(001) IrPTe surface [No. 61], 12.2 Å thick layer / r²SCAN+SOC / electron affinity: 4.29 eV
Pt6Pd4Si5 [C2], Co substituting for Pt (site 5 of 6), 1 in 12 / r2SCAN meta-GGA / N(E) within ~0.4 eV of E_F: 0.339 states/eV per atom